Crystal & Case & Functional & Remark & Minimum bond distance r$_{min}$(O–Al) [angstrom] & Longest O-Al bond distance [angstrom] & Interatomic distance of the O-Ti bond (substrate to adsorbate) [angstrom] \\
\hline
pristine surface of amorphous Al$_2$O$_3$ & surface O atom (bonded to 3 Al, and to Ti of the adsorbate; 0.5 Å below the adsorbate-free surface's top heavy atom) beside intact adsorbed TiCl4, adsorbed at a surface density of 0.90 × 10¹⁴ per cm² & r²SCAN+rVV10 & one small patch, and a learned potential made the glass; at best metastable, as a reacted form is lower & 1.77 & 2.20 & 2.04 \\